wurtzite GaN in P63mc, Ca on Ga's site next to Sc on Ga's site, charge 0, spin 1/2, about C1 symmetry, nucleus: Ga with 4 N at 1.92 to 1.99 Å, 1.99 Å from the atom with the most spin
functional: PBEsol on HSE06 geometries
⁶⁹Ga quadrupolar coupling constant C_Q: 17.5 MHz
net spin within the atom's Voronoi cell: 0.000 electrons